Simulation summary

Compound, System, Method, Remark, Result
bare Rh(111) surface, "ordered monolayer of the phosphonic acid C6H7O3P (R-PO(OH)2 → RPO3H* + ½ H2, R = phenyl), 4.6 molecules/nm², 2 per cell", BEEF-vdW on rev-vdW-DF2 geometries, not checked against measurements, "reaction energy per molecule (from the uncoated surface and the gas, negative if favourable) -1.04 eV; work function of the uncoated surface 5.36 eV"
adsorbate-free rutile-type TiO2(110), "ordered monolayer of the thiol C12H23F3S (R-SH → RS* + H*, R = 12,12,12-trifluorododecyl, H* on a surface anion), 3.49 molecules/nm², 2 per cell", rev-vdW-DF2, not checked against measurements; sensitive to the slab's thickness, "reaction energy per molecule (from the uncoated surface and the gas, negative if favourable) -1.68 eV; reaction energy per area (from the uncoated surface and the gas, negative if favourable) -5.8 eV/nm²"